Relaxed structures from a DFT study of Zn on Ga's site next to interstitial F in GaN (P63mc)

They can include metastable forms, forms that only their symmetry keeps from distorting, and reference structures, such as a clean host or a free molecule. Many lattices were held, and may come from another functional. Learned potentials proposed many of the starting structures, and made any amorphous part.

A supercell with the defect (1 F, 35 Ga, 36 N and 1 Zn atoms, charge -1, net moment 1 μB), relaxed in r2SCAN:
73
Lattice="-7.9599 2.7574 5.1846 7.9599 -2.7574 5.1846 4.7759 8.2721 5.1846" pbc="T T T"
N -0.03 1.823 1.958
Ga -1.611 0.913 2.602
Ga 1.543 0.898 2.622
N -3.283 3.566 4.408
N 6.368 -1.83 4.537
N 0.071 3.633 4.524
N 3.195 3.682 4.54
N -1.597 0.909 4.551
N 1.573 0.896 4.566
N 4.748 0.916 4.595
Zn -1.597 4.595 4.788
Ga 4.774 -0.927 5.177
Ga -3.196 1.839 5.156
Ga -0.008 1.836 5.189
Ga 3.153 1.847 5.179
Ga 6.369 1.839 5.165
Ga 1.594 4.592 5.176
Ga 4.764 4.619 5.179
Ga 3.184 7.365 5.195
F -2.868 5.331 6.098
N 4.767 -0.96 7.107
N 0.015 1.818 7.143
N 6.371 1.837 7.123
N -3.191 1.869 7.123
N 3.165 1.853 7.117
N 1.621 4.593 7.131
N 4.766 4.608 7.115
N 8 4.617 7.107
N -0.014 7.338 7.122
N 3.177 7.349 7.145
N 6.356 7.339 7.145
N -4.867 4.568 7.192
N -1.515 4.552 7.648
Ga 4.747 0.89 7.707
Ga 6.387 3.719 7.709
Ga -1.603 0.947 7.771
Ga 1.613 0.911 7.795
Ga 7.976 0.91 7.761
Ga 0.114 3.616 7.818
Ga -3.243 3.684 7.82
Ga 3.211 3.675 7.785
Ga 9.561 3.685 7.78
Ga -4.769 6.436 7.773
Ga 1.583 6.427 7.768
Ga 4.769 6.423 7.797
Ga 7.961 6.441 7.773
Ga -1.617 6.484 7.818
Ga -0.005 9.18 7.773
N 6.422 3.814 9.595
N 1.594 0.921 9.743
N 3.188 3.679 9.725
N 9.57 3.68 9.732
N 1.596 6.429 9.719
N 4.768 6.428 9.744
N 7.971 6.452 9.72
N -3.185 9.221 9.747
N -0.015 9.17 9.721
N 0.033 3.659 9.774
N -1.593 6.462 9.778
Ga 7.962 4.6 10.339
Ga 0.008 1.817 10.384
Ga 3.243 1.828 10.39
Ga 4.822 4.546 10.391
Ga 1.622 4.597 10.375
Ga 3.188 7.347 10.371
Ga 6.364 7.335 10.374
Ga 0.016 7.355 10.361
Ga -1.583 10.117 10.377
N 1.6 4.607 12.321
N 3.175 7.385 12.324
N 6.377 7.358 12.327
N 4.764 4.688 12.376
Ga 4.767 6.49 12.985

A supercell with the defect (1 F, 35 Ga, 36 N and 1 Zn atoms, charge -1, net moment 1 μB), relaxed in HSE06:
73
Lattice="-7.9599 2.7574 5.1846 7.9599 -2.7574 5.1846 4.7759 8.2721 5.1846" pbc="T T T"
N -0.028 1.821 1.958
Ga -1.61 0.913 2.601
Ga 1.546 0.899 2.62
N -3.293 3.561 4.403
N 6.368 -1.83 4.537
N 0.076 3.631 4.519
N 3.195 3.682 4.541
N -1.598 0.91 4.551
N 1.574 0.897 4.564
N 4.748 0.915 4.601
Zn -1.601 4.597 4.763
Ga 4.773 -0.928 5.178
Ga -3.198 1.839 5.155
Ga -0.007 1.837 5.186
Ga 3.152 1.847 5.18
Ga 6.369 1.839 5.169
Ga 1.593 4.591 5.174
Ga 4.763 4.619 5.18
Ga 3.183 7.365 5.192
F -2.847 5.319 6.103
N 4.767 -0.961 7.107
N 0.014 1.821 7.143
N 6.371 1.837 7.128
N -3.19 1.87 7.125
N 3.163 1.853 7.117
N 1.617 4.592 7.132
N 4.764 4.61 7.115
N 8.001 4.618 7.107
N -0.015 7.338 7.124
N 3.177 7.349 7.144
N 6.356 7.339 7.145
N -4.862 4.568 7.193
Ga 4.742 0.888 7.704
Ga 6.386 3.724 7.706
N -1.518 4.554 7.668
Ga -1.602 0.946 7.77
Ga 1.611 0.911 7.795
Ga 7.98 0.907 7.757
Ga 0.114 3.615 7.823
Ga -3.246 3.681 7.827
Ga 3.21 3.676 7.784
Ga 9.561 3.685 7.779
Ga -4.768 6.436 7.773
Ga 1.583 6.427 7.768
Ga 4.768 6.424 7.796
Ga 7.962 6.441 7.772
Ga -1.616 6.488 7.826
Ga -0.005 9.18 7.773
N 6.42 3.826 9.59
N 1.591 0.921 9.743
N 3.189 3.679 9.725
N 9.568 3.68 9.732
N 1.596 6.429 9.719
N 4.767 6.431 9.744
N 7.972 6.453 9.72
N -3.186 9.22 9.745
N -0.016 9.169 9.722
N 0.033 3.66 9.779
N -1.593 6.464 9.784
Ga 7.96 4.601 10.337
Ga 0.008 1.817 10.383
Ga 3.244 1.828 10.388
Ga 4.822 4.546 10.388
Ga 1.623 4.597 10.375
Ga 3.188 7.348 10.37
Ga 6.364 7.337 10.372
Ga 0.017 7.355 10.362
Ga -1.585 10.116 10.375
N 1.603 4.608 12.321
N 3.176 7.384 12.324
N 6.377 7.358 12.327
N 4.766 4.684 12.376
Ga 4.767 6.486 12.981

A supercell with the defect (1 F, 35 Ga, 36 N and 1 Zn atoms, charge -1, net moment 1 μB), relaxed in PBEsol:
73
Lattice="-7.9599 2.7574 5.1846 7.9599 -2.7574 5.1846 4.7759 8.2721 5.1846" pbc="T T T"
N -0.03 1.823 1.957
Ga -1.612 0.914 2.602
Ga 1.544 0.899 2.621
N -3.28 3.571 4.41
N 6.366 -1.831 4.536
N 0.074 3.632 4.521
N 3.196 3.682 4.539
N -1.598 0.911 4.551
N 1.573 0.897 4.565
N 4.744 0.914 4.599
Zn -1.591 4.591 4.788
Ga 4.771 -0.928 5.178
Ga -3.196 1.842 5.157
Ga -0.008 1.835 5.188
Ga 3.152 1.847 5.18
Ga 6.367 1.84 5.156
Ga 1.595 4.591 5.175
Ga 4.763 4.619 5.18
Ga 3.182 7.364 5.194
F -2.859 5.327 6.112
N 4.766 -0.959 7.108
N 0.014 1.818 7.143
N 6.371 1.837 7.118
N -3.191 1.868 7.124
N 3.164 1.853 7.118
N 1.62 4.592 7.131
N 4.766 4.609 7.116
N 8 4.617 7.108
N -0.013 7.339 7.123
N 3.177 7.349 7.144
N 6.356 7.339 7.145
N -4.865 4.567 7.19
Ga 4.748 0.892 7.707
Ga 6.386 3.717 7.708
N -1.516 4.553 7.663
Ga -1.604 0.946 7.77
Ga 1.612 0.911 7.794
Ga 7.974 0.911 7.758
Ga 0.107 3.619 7.814
Ga -3.237 3.685 7.821
Ga 3.21 3.676 7.785
Ga 9.561 3.686 7.78
Ga -4.767 6.436 7.771
Ga 1.583 6.428 7.768
Ga 4.769 6.424 7.795
Ga 7.962 6.442 7.773
Ga -1.614 6.479 7.819
Ga -0.005 9.18 7.774
N 6.419 3.809 9.596
N 1.592 0.92 9.742
N 3.19 3.679 9.726
N 9.568 3.679 9.731
N 1.597 6.43 9.718
N 4.768 6.431 9.742
N 7.97 6.45 9.72
N -3.186 9.221 9.746
N -0.014 9.172 9.722
N 0.035 3.658 9.776
N -1.593 6.467 9.781
Ga 7.96 4.597 10.34
Ga 0.006 1.815 10.382
Ga 3.239 1.826 10.388
Ga 1.624 4.598 10.374
Ga 4.822 4.552 10.388
Ga 3.188 7.348 10.37
Ga 6.364 7.336 10.374
Ga 0.017 7.356 10.363
Ga -1.585 10.115 10.377
N 1.6 4.607 12.32
N 3.175 7.384 12.323
N 6.377 7.358 12.327
N 4.766 4.688 12.374
Ga 4.767 6.489 12.984

A supercell with the defect (1 F, 35 Ga, 36 N and 1 Zn atoms, charge -1, net moment 1 μB), relaxed in RPBE:
73
Lattice="-7.9599 2.7574 5.1846 7.9599 -2.7574 5.1846 4.7759 8.2721 5.1846" pbc="T T T"
N -0.033 1.823 1.957
Ga -1.614 0.914 2.603
Ga 1.537 0.895 2.624
N -3.281 3.571 4.411
N 6.365 -1.829 4.536
N 0.081 3.627 4.525
N 3.198 3.682 4.537
N -1.599 0.911 4.552
N 1.572 0.894 4.567
N 4.745 0.915 4.597
Zn -1.583 4.586 4.799
Ga 4.771 -0.927 5.177
Ga -3.197 1.842 5.158
Ga -0.008 1.832 5.19
Ga 3.151 1.848 5.177
Ga 6.368 1.839 5.155
Ga 1.6 4.592 5.175
Ga 4.764 4.62 5.177
Ga 3.182 7.367 5.195
F -2.869 5.332 6.123
N 4.765 -0.959 7.108
N 0.015 1.813 7.142
N 6.372 1.836 7.118
N -3.192 1.87 7.122
N 3.165 1.854 7.116
N 1.625 4.593 7.128
N 4.768 4.608 7.115
N 8.001 4.617 7.108
N -0.013 7.338 7.121
N 3.176 7.35 7.145
N 6.355 7.337 7.145
N -4.875 4.565 7.192
Ga 4.749 0.893 7.706
Ga 6.388 3.715 7.708
N -1.507 4.547 7.652
Ga -1.606 0.949 7.77
Ga 1.614 0.91 7.794
Ga 7.975 0.91 7.759
Ga 0.118 3.614 7.81
Ga -3.241 3.686 7.818
Ga 3.214 3.675 7.786
Ga 9.561 3.685 7.78
Ga -4.767 6.436 7.768
Ga 1.582 6.427 7.767
Ga 4.768 6.423 7.795
Ga 7.962 6.441 7.773
Ga -1.615 6.481 7.816
Ga -0.005 9.179 7.774
N 6.419 3.809 9.598
N 1.59 0.92 9.741
N 3.188 3.68 9.726
N 9.57 3.679 9.732
N 1.596 6.43 9.717
N 4.766 6.433 9.742
N 7.97 6.45 9.72
N -3.187 9.224 9.748
N -0.015 9.171 9.722
N 0.035 3.658 9.774
N -1.593 6.466 9.779
Ga 7.961 4.597 10.34
Ga 0.004 1.815 10.382
Ga 3.232 1.824 10.387
Ga 1.623 4.599 10.374
Ga 4.82 4.558 10.387
Ga 3.186 7.348 10.371
Ga 6.365 7.334 10.375
Ga 0.017 7.355 10.362
Ga -1.584 10.116 10.378
N 1.599 4.608 12.32
N 3.173 7.387 12.323
N 6.379 7.357 12.327
N 4.764 4.697 12.376
Ga 4.766 6.496 12.986
